Compound	Space group	Functional	Result
Ba2AmTaO6	C2/m	r2SCAN shifted to the HSE06 gap	index of refraction at 589 nm approximately perpendicular to the bc-plane 2.03; refractive index along the b axis at 589 nm 2.08; refractive index n for 589 nm light polarised at 9° to the c axis 2.10
BiCl6Rb3	P21/c	r2SCAN shifted to the HSE06 gap+SOC	nc(589 nm) 1.81; refractive index n at 589 nm for polarisation normal to (100) 1.81; refractive index along the b axis at 589 nm 1.82
Cl2Ni5O12Te4	C2/c	r2SCAN+U+rVV10 shifted to the HSE06 gap	refractive index n at 53° from [100] (λ = 589 nm) 2.01; refractive index along the b axis at 589 nm 2.12; refractive index n for 589 nm light polarised at 18° to the c axis 2.13
Br5Cl2Cs3Mg2	I4/mmm	r2SCAN+rVV10 shifted to the HSE06 gap	ordinary refractive index at 589 nm 1.78; nc(589 nm) 1.77
HgK2Na2P2	R-3m	r2SCAN+rVV10 shifted to the HSE06 gap	ordinary refractive index at 589 nm 2.31; nc(589 nm) 3.40
As4Fe	C2221	r2SCAN shifted to the HSE06 gap	index of refraction along a at a wavelength of 589 nm 5.24; refractive index along the b axis at 589 nm 5.45; nc(589 nm) 5.74
AgBaO8W2	P-1	r2SCAN shifted to the HSE06 gap	n (λ = 589 nm, E at 48° to b) 1.64; refractive index n at 34° from [100] (λ = 589 nm) 1.84; refractive index n for 589 nm light polarised at 35° to the c axis 2.07
Ca2Cl8NaY	P2/m	r2SCAN+rVV10 shifted to the HSE06 gap	refractive index n for 589 nm light polarised at 41° to the c axis 1.69; refractive index n at 41° from [100] (λ = 589 nm) 1.70; refractive index along the b axis at 589 nm 1.72
BrIZn	Ima2	r2SCAN+rVV10 shifted to the HSE06 gap	index of refraction along a at a wavelength of 589 nm 2.05; refractive index along the b axis at 589 nm 1.98; nc(589 nm) 1.96
BiBeF5	C2/c	r2SCAN shifted to the HSE06 gap+SOC	refractive index along the b axis at 589 nm 1.56; refractive index n for 589 nm light polarised at 31° to the c axis 1.57; refractive index n at 59° from [100] (λ = 589 nm) 1.67
FRbSTl2	P21/m	r2SCAN+rVV10 shifted to the HSE06 gap	nc(589 nm) 2.49; index of refraction along a at a wavelength of 589 nm 2.95; refractive index along the b axis at 589 nm 2.99
Rb2MgSnTe4	I-42m	r2SCAN+rVV10 shifted to the HSE06 gap	ordinary refractive index at 589 nm 2.70; nc(589 nm) 3.02